We ran EAM (force field) on TiTa2Mo in F-43m (remark: without LO-TO splitting) and found that its ω_max(Γ) is 238 cm^-1.